First-principles data

Cd substituting for Na in CsNa2As (Pmmn) (1 in 16) was studied in r2SCAN+D3(BJ)-ATM, where its substitution energy E_sub equals 0.73 eV.